Formula & Space group & Method & Calculated band gap [eV] \\
\hline
tetragonal Cs₂SnCl₄Br₂ & I4/mmm & hybrid DFT (HSE06) & 3.48 \\